When a neutral Sb interstitial in CsKAgSb (space group P21/m) (32-atom cell) is calculated with PBEsol, the net spin magnetization integrated over the cell is 0.999 Bohr magnetons and the largest atomic spin magnetic moment is 0.188 Bohr magnetons.